DFT results

Crystal	Symmetry	System	Functional	Remark	Highest zone-center phonon frequency [cm⁻¹]
AsCdSb	P3m1	-	r2SCAN	without LO-TO splitting	166
TiPtS3Se	P3m1	+1.6% biaxial strain in the (0001) plane, other dimensions held	r²SCAN+D3(BJ)	without LO-TO splitting	344